- reduced-density amorphous InGaZnO₄ (ρ = 4.75 g cm⁻³), In atom (neighbours O at 2.09, 2.17, 2.19, 2.32, 2.34 and 2.38 Å; nearest metal Ga at 2.99 Å; 5.09 Å from the defect) at an O vacancy holding one H (charge 0; as H on metal; the missing O was bonded to 2 In and 1 Zn; nearest metals Zn at 1.7 Å, In at 2.3 Å, In at 2.4 Å, Ga at 3.2 Å and Ga at 3.7 Å): r2SCAN (remark: not checked against measurements; a learned potential made the glass; this method's Ga and In couplings were 30 to 70% too small in two measured radicals; the isotropic part lacks core polarization; this form is never the stable one in HSE06) isotropic hyperfine parameter a for In-115 150 MHz, A_min(¹¹⁵In) (hyperfine principal value of smallest magnitude) 145 MHz, A_mid(¹¹⁵In) (hyperfine principal value of intermediate magnitude) 146 MHz, principal value of A(¹¹⁵In) with the largest magnitude 159 MHz
- a-In-Ga-O (cation ratio In:Ga = 1:2), In atom (neighbours O at 2.12, 2.14, 2.18, 2.21, 2.26 and 2.57 Å; nearest metal Ga at 3.22 Å; 5.01 Å from the defect) at an O vacancy holding one H (charge 0; as H on metal; the missing O was bonded to 2 In and 1 Ga; nearest metals In at 1.8 Å, Ga at 1.9 Å, In at 2.4 Å, Ga at 3.2 Å and Ga at 3.3 Å): LAK on r2SCAN geometries (remark: not checked against measurements; a learned potential made the glass; it may ionize in a larger cell; the isotropic part lacks core polarization; this form is never the stable one in HSE06) isotropic hyperfine parameter a for In-115 71.1 MHz, A_min(¹¹⁵In) (hyperfine principal value of smallest magnitude) 70.6 MHz, A_mid(¹¹⁵In) (hyperfine principal value of intermediate magnitude) 70.6 MHz, principal value of A(¹¹⁵In) with the largest magnitude 72.1 MHz